{"formula": "Ca2PdSi", "sg": "P2_1/m", "xc": "r²SCAN", "bandwidth of hyperbolic dispersion [eV]": 0.08, "absorptive part ε2 of the interband dielectric function averaged from 800 to 2500 nm": 20}
{"formula": "Ti2RuGa2", "sg": "P4/mbm", "xc": "r²SCAN", "intraband plasma frequency [eV]": 1.17, "vF,rms [×10⁵ m/s]": 2.30, "product of resistivity and mean free path [×10⁻¹⁶ Ω m²]": 87.8, "minimum plasma frequency [eV]": 1.02, "maximum plasma frequency [eV]": 1.44, "resistivity × MFP along the best axis [×10⁻¹⁶ Ω m²]": 59.6}